Simulation summary

Calculations on Sc4PdNi2Zn [R-3m, no. 166] with r2SCAN meta-GGA yield an energy of formation of -0.56 eV per atom.
Calculations on Zn3CdSi4As8 [C2] with MS1 (remark: doubtful: it includes the strain energy of another functional's geometry) yield an energy of formation of -0.16 eV per atom.
Calculations on Hf3Ti2S5Se5 [Cm, no. 8] with SevenNet-0 (machine-learned potential) (remark: doubtful: it includes the strain energy of another functional's geometry) yield an energy of formation of -1.35 eV per atom.
Calculations on Ta3V3Rh2 [R32, no. 155] with r2SCAN meta-GGA yield an energy of formation of -0.34 eV per atom.
Calculations on BaPb2C2O6F2 [R-3m, no. 166] with DFT (PBEsol) (remark: doubtful: it includes the strain energy of another functional's geometry) yield an energy of formation of -2.06 eV per atom.
Calculations on Ni3Sn2Bi [Cmcm, no. 63] with DFT (PBEsol) yield an energy of formation of -0.23 eV per atom.
With r2SCAN-L, we obtain for IrNiCu5 [Cm, no. 8] (remark: doubtful: it includes the strain energy of another functional's geometry) an energy of formation of 0.07 eV per atom.
With vdW-DF-C09, we obtain for SrLa2 [P-3m1, no. 164] an energy of formation of 0.07 eV per atom.
Calculations on A15 V3Pd [Pm-3n, no. 223] with DFT (PBEsol) yield an energy of formation of -0.16 eV per atom.
With r2SCAN+D3(BJ), we obtain for HfZrTaTe2Se4 [Cm, no. 8] an energy of formation of -1.13 eV per atom.
Calculations on Ba2MgS2I2 [I4/mmm, no. 139] with DFT (PBEsol) yield an energy of formation of -1.93 eV per atom.
Calculations on CrPt12Pd3 [P4/mmm] with rVV10 (remark: doubtful: it includes the strain energy of another functional's geometry) yield an energy of formation of -0.04 eV per atom.